Q: What does r2SCAN ΔSCF on r2SCAN+rVV10 geometries give for a surface O atom (bonded to 3 La, and to Al of the adsorbate; 0.3 Å below the adsorbate-free surface's top heavy atom; one of 2 alike) beside the adsorbed product of the step O-H* + O-AlMe(OiPr)* → (O)2Al(OiPr)* + CH4 (earlier: AlMe2(OiPr) monomer binds at O-H and loses Me as CH4) on hydroxylated (0001) surface of hexagonal La2O3 with 10.0 OH groups per nm² (coverage 0.83 per nm²) (remark: its lab check passed, but had no case like this; one of several forms of this termination; the surface is metastable, as it has a lower form; the substrate's O line converged slowly; the product may have lower forms)?
A: The initial-state O 1s chemical shift referenced to the substrate signal is 0.01 eV.